Calculated properties

1. HfZr5GaSb2 (Amm2): DFT-PBEsol DOS near E$_F$ (about ±0.4 eV) 0.472 states/eV per atom